DFT results

NiZnGe in P4/nmm was studied in r²SCAN, where its colour parameter L* equals 74, its a* value equals -4, its b* value equals 5 and its chroma (C*ab) equals 6.